DFT results

Crystal & Space group & System & Functional & Remark & N(E_F) [states/(eV atom)] \\
\hline
IrAl & Pm-3m & Mg randomly substituted for Al, concentration 24% on the aluminum sublattice, 11.8 per 100 sites overall & GGA-PBEsol & - & 0.13 \\
CuAl2 & I4/mcm & P randomly substituted for Al, concentration 4% on the aluminum sublattice, 2.9 per 100 sites overall & LDA on PBEsol geometries & - & 0.33 \\
TiAl & P4/mmm & free-standing 1.83 nm thick (110) film, indices of the four-atom cell, 13 atomic layers, both faces Al-terminated & PBEsol on rescaled r²SCAN geometries & functionals differ widely on its moments & 0.803 \\
Rh & Fm-3m & randomly placed Cl atoms on Rh sites, 2.9 per 100 lattice sites & LDA on PBEsol geometries & - & 1.2 \\